Simulation summary

Compound  Symmetry  Case  Functional  Result  experiment
Sr2RuSnO6  P4/mcc  -  DFT-PBEsol  atomic volume 13 Å^3/atom  -
MnB<sub>2</sub>  P6/mmm, hexagonal  -  r2SCAN+rVV10  total magnetic moment per atom 0.0 μ_B/atom  saturation moment per atom 0.0633 μB (AlB2 type)
ScB<sub>3</sub>N<sub>4</sub>  Cm, monoclinic  -  DFT-PBE  m<sub>e</sub>* 1.14 m_e  -
body-centered cubic Nb  -  -  DFT-PBE  calculated density 8.557 g/cm^3; mean NN distance 2.861 Å; a-axis lattice constant 3.304 Å; average nearest-neighbor distance at the 8-coordinate Nb site 2.861 Å  density 8.6 g/cm³ (bcc, 293 K), a = 3.294 Å
Ge<sub>3</sub>Si<sub>7</sub>  R3m, rhombohedral  (010)-plane biaxial strain: +1.6%  DFT-PBEsol  atomic volume 21 Å^3/atom  -
AgCuAl2  P-6m2  -  DFT-PBE  formation energy -0.1 eV/atom  -
SbBN<sub>2</sub>  P-6m2, hexagonal  -  optB86b-vdW  formation energy 1.4 eV/atom  -
ReWTe<sub>4</sub>  -  2D sheet  DFT-PBEsol  density of states N(E) averaged over approximately E<sub>F</sub> ± 0.2 eV 0.329 states/eV per atom  -